Simulation summary

Hf2Si (space group I4/mcm), -2% uniaxial strain along [110]
functional: HSE06 hybrid DFT
volume: 18.5 Å³ per atom